r2SCAN+rVV10 predicts that Y₂NbS₅ (yttrium niobium sulfide) (P1) (remark: the magnetic order is undecided) has a net moment of 0.00 μB per atom. r2SCAN+rVV10 gives Ga₄O₂C₄N₈ (Cc) a net moment of 0.00 μB per atom. DFT-r2SCAN predicts that YZnGaO₄ (yttrium zinc gallium oxide) (Cm) has a net moment of 0.00 μB per atom. DFT-r2SCAN gives MgRu₅ intermetallic (Pbcm) (remark: the magnetic order is undecided) a net moment of 0.02 μB per atom. DFT-r2SCAN gives TiTaC (Pmn21) a net moment of 0.00 μB per atom. r2SCAN+rVV10 gives YRhTiO₅ (yttrium rhodium titanium oxide) (Pbam) a net moment of 0.00 μB per atom. DFT-r2SCAN gives Ti₂W₈Fe₅ intermetallic (P4₂/mnm) a net moment of 0.00 μB per atom. r2SCAN+U predicts that Mg₆CoO₈ (magnesium cobalt oxide) (Fm-3m) has a net moment of 0.00 μB per atom.